Calculated properties

r2SCAN+D3(BJ)-ATM+SOC predicts that ordered CuIn0.5Ga0.5Te2 (I-42m) (biaxially strained by +1.5% in the (001) plane, cell otherwise fixed) has an energy relative to the unstrained cell of 4.535 meV/atom and a mean in-plane stress, positive in tension of 1.644 GPa.
r2SCAN+D3(BJ) gives zinc-blende BeS (F-43m) (+1% uniaxial strain along [110]) an energy relative to the unstrained cell of 0.715 meV/atom and a uniaxial stress, positive in tension of 1.738 GPa.
PET-OMAD-S (machine-learned potential) gives Ga3AlAsSb3 (P3m1) (-2% uniaxial strain along [11-20]) an energy relative to the unstrained cell of 2.738 meV/atom and a uniaxial stress, positive in tension of -1.592 GPa.
r2SCAN+D3(BJ) gives 2H-SnS2 (+0.75% [1-100]/[0001] shear strain) an energy relative to the unstrained cell of 0.038 meV/atom and a shear stress of 0.069 GPa.